Simulation summary

- solid Ti(C13H21)Cl3 (C13H21 has SMILES CCCC[c-]1c(C)c(C)c(C)c1C), crystalline molecular solid, Pbca phase, Z = 8 per primitive cell: rev-vdW-DF2 Ti-Cl bond length (avg.) 2.250 Å, Ti-C bond length (avg.) 2.359 Å, closest approach of chlorine and hydrogen atoms in different molecules 2.69 Å, closest approach of chlorine and carbon atoms in different molecules 3.41 Å, closest intermolecular H···H contact 2.28 Å, closest approach of titanium and carbon atoms in different molecules 4.38 Å
- solid-phase TiCl₄, 4 formula units per primitive cell of the P21/c molecular crystal: rev-vdW-DF2 Ti-Cl bond length (avg.) 2.180 Å, closest intermolecular Cl···Cl contact 3.69 Å, closest approach of titanium and chlorine atoms in different molecules 3.96 Å